Simulation summary

Hg3AsCl3 in Pm; HSE06; cell volume per atom: 31.5 Å^3/atom
LuIn3C3 in P63/mmc; HSE06; cell volume per atom: 15.9 Å^3/atom